DFT results

ordered Sn$_{1.5}$Si$_{1.5}$C (space group P3m1) by mBEEF => DOS within ~0.2 eV of E$_F$ 0.316 states/eV per atom